Computed values

diamond-cubic Ge in Fd-3m, Mo on Ge's site, net spin 2 μB at charge 0 and 1 μB at charge -1
functional: HISS
remark: the spin is unsure; such values missed their lab check
relaxation energy (charge 0, from the geometry of charge -1): 0.06 eV
Huang Rhys factor (charge 0, from the geometry of charge -1): 3.0
effective phonon energy (charge 0, along the 0/-1 configuration coordinate): 21 meV
relaxation energy (charge -1, from the geometry of charge 0): 0.07 eV
Huang Rhys factor (charge -1, from the geometry of charge 0): 3.0
effective phonon energy (charge -1, along the 0/-1 configuration coordinate): 22 meV

alpha-quartz silica, As<sub>Si</sub>–H<sub>i</sub> pair, total spin moment of 0 μB in the 0 charge state and 1 μB in the -1 charge state
functional: HSE06
remark: it has rearranged away from the named sites; one charge is never the lowest (negative U); such values missed their lab check
relaxation energy (charge 0, from the geometry of charge -1): 2.79 eV

β-silicon nitride in P6<sub>3</sub>/m, P<sub>Si</sub> center, μ<sub>tot</sub>(q = 0) = 1 μB, μ<sub>tot</sub>(q = -1) = 0 μB, q = 0 in a metastable atomic configuration
functional: HSE06
remark: one charge is never the lowest (negative U); it has rearranged away from the named sites; such values missed their lab check
relaxation energy (charge 0, from the geometry of charge -1): 2.28 eV
relaxation energy (charge -1, from the geometry of charge 0): 2.52 eV

wurtzite gallium nitride in P6<sub>3</sub>mc, Sc<sub>Ga</sub>–V<sub>N</sub> pair, total spin moment of 1 μB in the 0 charge state and 2 μB in the -1 charge state
functional: HISS
remark: the spin is unsure; such values missed their lab check
relaxation energy (charge 0, from the geometry of charge -1): 0.68 eV
Huang Rhys factor (charge 0, from the geometry of charge -1): 19
effective phonon energy (charge 0, along the 0/-1 configuration coordinate): 31 meV
relaxation energy (charge -1, from the geometry of charge 0): 0.68 eV
Huang Rhys factor (charge -1, from the geometry of charge 0): 19
effective phonon energy (charge -1, along the 0/-1 configuration coordinate): 31 meV

cubic carbon (C) in Fd-3m, Al<sub>C</sub> center, total spin moment of 2 μB in the +1 charge state and 1 μB in the 0 charge state
functional: r2SCAN
remark: less sure for a partly filled level; one charge would lose its carrier to a band; such values missed their lab check
relaxation energy (charge +1, from the geometry of charge 0): 0.06 eV
Huang Rhys factor (charge +1, from the geometry of charge 0): 0.55
effective phonon energy (charge +1, along the +1/0 configuration coordinate): 105 meV
relaxation energy (charge 0, from the geometry of charge +1): 0.05 eV
Huang Rhys factor (charge 0, from the geometry of charge +1): 0.43
effective phonon energy (charge 0, along the +1/0 configuration coordinate): 112 meV

rutile GeO2 in P42/mnm, Ti on Ge's site, net spin 0 μB at charge 0 and 1 μB at charge -1
functional: r2SCAN
remark: one charge would lose its carrier to a band; from an extrapolated curve; such values missed their lab check
relaxation energy (charge -1, from the geometry of charge 0): 0.60 eV
Huang Rhys factor (charge -1, from the geometry of charge 0): 8.3

monoclinic HfO2 in P21/c, interstitial N, net spin 0 μB at charge -1 and 1 μB at charge -2
functional: HISS
remark: a lower electronic state was found; one charge is never the lowest (negative U); from an extrapolated curve; such values missed their lab check
relaxation energy (charge -2, from the geometry of charge -1): 4.14 eV

beta-Ga2O3 in C2/m, Te on O's site, on the O site with 3 Ga neighbours at a mean 1.91 Å, net spin 0 μB at charge +2 and 1 μB at charge +1
functional: HISS
remark: a lower electronic state was found; one charge is never the lowest (negative U); such values missed their lab check
relaxation energy (charge +2, from the geometry of charge +1): 2.12 eV
relaxation energy (charge +1, from the geometry of charge +2): 2.02 eV

diamond cubic silicon in Fd-3m, V<sub>Si</sub>–Cl<sub>i</sub> pair, total spin moment of 1 μB in the +2 charge state and 0 μB in the +1 charge state
functional: r2SCAN
remark: may be a broken-symmetry spin state; one charge would lose its carrier to a band; such values missed their lab check
relaxation energy (charge +2, from the geometry of charge +1): 0.06 eV
Huang Rhys factor (charge +2, from the geometry of charge +1): 3.0
effective phonon energy (charge +2, along the +2/+1 configuration coordinate): 18 meV
relaxation energy (charge +1, from the geometry of charge +2): 0.04 eV
Huang Rhys factor (charge +1, from the geometry of charge +2): 2.6
effective phonon energy (charge +1, along the +2/+1 configuration coordinate): 17 meV

monoclinic IGZO (InGaZnO<sub>4</sub>) in P2/m, Sb<sub>Ga</sub> center, cation-ordered cell, M = 1 μB at charge +1, M = 0 μB at charge 0
functional: r2SCAN
remark: one charge is never the lowest (negative U); from an extrapolated curve; such values missed their lab check
relaxation energy (charge 0, from the geometry of charge +1): 0.76 eV
Huang Rhys factor (charge 0, from the geometry of charge +1): 26

CuAu-I ordered In<sub>0.5</sub>Ga<sub>0.5</sub>As in P-4m2, V<sub>In</sub> center, total spin moment of 1 μB in the 0 charge state and 2 μB in the -1 charge state
functional: DD-r2SCAN
remark: from an extrapolated curve; such values missed their lab check
relaxation energy (charge 0, from the geometry of charge -1): 0.27 eV
Huang Rhys factor (charge 0, from the geometry of charge -1): 26

tetragonal hafnium silicate (HfSiO<sub>4</sub>) in I4<sub>1</sub>/amd, V<sub>Hf</sub> center, μ<sub>tot</sub>(q = +2) = 2 μB, μ<sub>tot</sub>(q = +1) = 1 μB, q = +1 in a metastable atomic configuration
functional: HSE06
remark: from an extrapolated curve; such values missed their lab check
relaxation energy (charge +2, from the geometry of charge +1): 1.26 eV
Huang Rhys factor (charge +2, from the geometry of charge +1): 31

α-Al2O3 in R-3c, Se on O's site, net spin 0 μB at charge +2 and 1 μB at charge +1
functional: HSE06
remark: one charge is never the lowest (negative U); a lower electronic state was found; such values missed their lab check
relaxation energy (charge +2, from the geometry of charge +1): 2.19 eV
relaxation energy (charge +1, from the geometry of charge +2): 2.70 eV

4H-silicon carbide, B<sub>C</sub> center, C(k) site, total magnetization 2 μ_B (q = +1) and 1 μ_B (q = 0)
functional: r2SCAN
remark: one charge would lose its carrier to a band; such values missed their lab check
relaxation energy (charge +1, from the geometry of charge 0): 0.16 eV
Huang Rhys factor (charge +1, from the geometry of charge 0): 2.2
effective phonon energy (charge +1, along the +1/0 configuration coordinate): 50 meV
relaxation energy (charge 0, from the geometry of charge +1): 0.23 eV
Huang Rhys factor (charge 0, from the geometry of charge +1): 3.0
effective phonon energy (charge 0, along the +1/0 configuration coordinate): 63 meV

monoclinic zirconium dioxide in P2<sub>1</sub>/c, Hg<sub>Zr</sub> center, μ<sub>tot</sub>(q = 0) = 0 μB, μ<sub>tot</sub>(q = -1) = 1 μB, q = -1 in a metastable atomic configuration
functional: r2SCAN
remark: one charge is never the lowest (negative U); from an extrapolated curve; such values missed their lab check
relaxation energy (charge 0, from the geometry of charge -1): 0.82 eV

wurtzite aluminum nitride in P6<sub>3</sub>mc, Be<sub>Al</sub>–V<sub>Al</sub> pair, μ<sub>tot</sub>(q = +1) = 1 μB, μ<sub>tot</sub>(q = 0) = 0 μB, q = 0 in a metastable atomic configuration
functional: r2SCAN
remark: the same atoms are lower as another defect; such values missed their lab check
relaxation energy (charge +1, from the geometry of charge 0): 0.54 eV
Huang Rhys factor (charge +1, from the geometry of charge 0): 8.0
effective phonon energy (charge +1, along the +1/0 configuration coordinate): 54 meV
relaxation energy (charge 0, from the geometry of charge +1): 0.61 eV
Huang Rhys factor (charge 0, from the geometry of charge +1): 8.5
effective phonon energy (charge 0, along the +1/0 configuration coordinate): 61 meV

zinc-blende SiGe in F-43m, Ga on Si's site next to a vacancy of Si, an ordered alloy, net spin 1 μB at charge 0 and 0 μB at charge -1
functional: r2SCAN
remark: the same atoms are lower as another defect; the spin is unsure; may be a broken-symmetry spin state; such values missed their lab check
relaxation energy (charge 0, from the geometry of charge -1): 0.03 eV
Huang Rhys factor (charge 0, from the geometry of charge -1): 3.0
effective phonon energy (charge 0, along the 0/-1 configuration coordinate): 10 meV
relaxation energy (charge -1, from the geometry of charge 0): 0.03 eV
Huang Rhys factor (charge -1, from the geometry of charge 0): 3.4
effective phonon energy (charge -1, along the 0/-1 configuration coordinate): 10 meV

B4 zinc oxide, N<sub>O</sub> center, total spin moment of 1 μB in the 0 charge state and 0 μB in the -1 charge state
functional: HSE06
remark: this level is far from its measurements; such values missed their lab check
relaxation energy (charge 0, from the geometry of charge -1): 0.67 eV
Huang Rhys factor (charge 0, from the geometry of charge -1): 21
effective phonon energy (charge 0, along the 0/-1 configuration coordinate): 26 meV
relaxation energy (charge -1, from the geometry of charge 0): 0.74 eV
Huang Rhys factor (charge -1, from the geometry of charge 0): 22
effective phonon energy (charge -1, along the 0/-1 configuration coordinate): 28 meV

zinc-blende GaAs in F-43m, Mn on Ga's site, net spin 4 μB at charge 0 and 5 μB at charge -1
functional: r2SCAN
remark: depends on the cell's size; such values missed their lab check
relaxation energy (charge 0, from the geometry of charge -1): 0.04 eV
Huang Rhys factor (charge 0, from the geometry of charge -1): 2.4
effective phonon energy (charge 0, along the 0/-1 configuration coordinate): 14 meV
relaxation energy (charge -1, from the geometry of charge 0): 0.05 eV
Huang Rhys factor (charge -1, from the geometry of charge 0): 2.6
effective phonon energy (charge -1, along the 0/-1 configuration coordinate): 15 meV

cubic ordered In<sub>0.75</sub>Al<sub>0.25</sub>As in P-43m, Cr<sub>In</sub> center, ordered alloy
functional: r2SCAN+rVV10 with HSE06 band edges
remark: unreliable, as a larger cell changes the relaxation energy greatly; this method missed its lab check on levels
relaxation energy (electron capture at charge +1): 0.21 eV
mean phonon energy (electron capture at charge +1): 22 meV